Computed values

* a Si dangling bond (backed by one Ge, one O and one Si) with Al in place of the Si near the interface of HfO2/SiO2 on Si0.75Ge0.25(001) strained to Si, 0.6 Å into the Si0.75Ge0.25 from interface 1, the upper (001) face of Si0.75Ge0.25 against SiO2: r2SCAN meta-GGA (remark: one site in one model; not checked against measurements) passivation reaction energy (negative if exothermic) exchanging atoms with fcc Al and Si (Fermi level at mid-gap of Si0.75Ge0.25) -0.99 eV